First-principles data

initially bare TiN(100), then modified (N replaced by 2 O: 2.8 per nm²), recoil ejection of TiO from the surface, kick along the outward normal to the group TiO as a whole, which has 3 Ti-N and 2 Ti-O bonds to the surface and whose Ti lies 1.64 Å below the highest atom, 0.71 nm² cell at 0 K, one trajectory after a recoil of 6.981 eV by r2SCAN molecular dynamics → net rise of the TiO over the first 152.31 fs 3.51 Å